{"compound": "PdPt₃Si₄", "space_group": "Pm", "system": "neutral vacant Pd site (VPd), pure-element reservoirs, 32-atom supercell", "method": "WC", "remark": "doubtful: it includes the strain energy of another functional's geometry", "defect formation energy [eV]": 1.72}
{"compound": "nickeline (NiAs)", "system": "(11-20) face, film 5.5 angstroms in thickness", "method": "vdW-DF-cx", "work function [eV]": 4.96}